Computed values

Li₄Cd₂CS₂ in No. 123 by PBE => density of states within about 0.2 eV of the Fermi level 0.293 states/eV per atom
rutile nickel fluoride in No. 136 by PBEsol (remark: not the ground state) => formation energy -1.64 eV/atom; vs expt.: formation enthalpy = -159.5 kcal/mol, or -2.306 eV/atom (rutile)
Ca2SbTaO6 in I4/m by PBE => lattice constant a 5.780 Å, lattice constant c 8.361 Å, density 5.692 g/cm³, mean distance to the nearest neighbour 2.117 Å, shortest distance from Ta to its first shell of neighbours 1.980 Å, longest distance from Ta to its first shell of neighbours 2.007 Å
TiVSi₄ in No. 22, -3.6% isotropic strain within the (100) plane by PET-OMat-S (machine-learned potential) => energy relative to the unstrained cell 47.69 meV/atom, mean in-plane stress, positive in tension -16.92 GPa